Bi₁₂TeO₂₀ (No. 197)
functional: r2SCAN+rVV10
theoretical band gap: 1.49 eV

CuPd(NO₃)₄ (No. 4)
functional: r2SCAN+U+rVV10
remark: the magnetic order is undecided
maximum on-site magnetic moment: 0.71 μB
μ_0M_s: 0.05 T
energy of the lowest non-ferromagnetic order relative to the ferromagnetic state: 0.0 meV per magnetic atom

Tl₄HfSe₄ (No. 2)
functional: hybrid DFT (HSE06)
theoretical smallest direct band-gap energy E_g,dir: 1.91 eV

Pa2C (P-3m1)
functional: DFT (r2SCAN)
remark: the magnetic order is undecided
maximum on-site magnetic moment: 0.26 μB
μ_0M_s: 0.22 T
modulus of the electron spin polarization P(E_F): 26 %
energy of the lowest non-ferromagnetic order relative to the ferromagnetic state: 3 meV per magnetic atom

SrRhPtSi (No. 63)
functional: DFT (r2SCAN)
E_form: -1.07 eV/atom

AlGeAsO₆ (No. 150)
functional: r2SCAN+rVV10
E_form: -2.03 eV/atom

Pt₃Rh₄Se₁₃ (No. 1)
functional: r2SCAN+rVV10
E_form: -0.41 eV/atom

Mg₁₂O₁₁(O₂) (No. 67)
functional: DFT (r2SCAN)
volume per atom: 9.4 Å³ per atom

ThCo₂Si₂ (No. 139), (001) face
functional: DFT (r2SCAN)
r²SCAN adsorption energy E_ads of molecularly adsorbed CH₄: -0.13 eV

MoSi₂CN₃ (No. 62)
functional: DFT (r2SCAN)
volume per atom: 10.7 Å³ per atom

ScGaWO₆ (No. 15)
functional: DFT (r2SCAN)
net magnetic moment μ: 0.00 Bohr magnetons per atom

Sc2HfO5 (Cmc21)
functional: DFT (r2SCAN)
volume per atom: 13.4 Å³ per atom

Hf2ZrC3 (P-3m1), dilute Cu solute
functional: DFT (r2SCAN)
enthalpy of solution of Cu: 1.99 eV
heat of solution of copper at its solubility limit: 2.02 eV
Cu-induced volume change per dopant atom: 9.8 Å^3
excess of the dissolution enthalpy at saturation over its element-referenced value: 0.03 eV

Na₆Mg(SO₄)₄ (No. 1), (2-12) face
functional: r2SCAN+rVV10
remark: a learned potential puts a cut that couldn't be used 0.18 J/m² lower
ionization potential (semilocal DFT): 7.13 eV
depth of the conduction band minimum below the vacuum level in semilocal DFT: 1.08 eV

Li₇Ho₂Ir₄B₆ (No. 127), face: (0 0 1)
functional: a learned potential, on slabs that it relaxed and DFT didn't
average surface energy of the equilibrium crystal shape from slabs relaxed with a machine-learned potential rather than DFT: 1.18 J m⁻²
relative area of the predominant {hkl} family on the equilibrium crystal shape (ECS), from MLIP-optimized slabs without DFT reoptimization: 35 %
equilibrium morphology flatness from MLFF-optimised slabs without DFT re-optimisation: 1
equilibrium crystal shape (ECS) elongation from MLFF-relaxed slabs without DFT relaxation: 1.09
equilibrium morphology sphericity (slabs optimised by ML potential, not by DFT): 0.94
proportion of the equilibrium habit covered by {001} faces, based on MLP-relaxed slabs without DFT re-relaxation: 0.00 %

Cs₂RbAl₂AsSe₃ (No. 11), (10-1) face
functional: band alignment in G0W0 (on r2SCAN's bands)
G0W0 ionization potential: 3.76 eV
EA (G0W0, most stable surface): 0.57 eV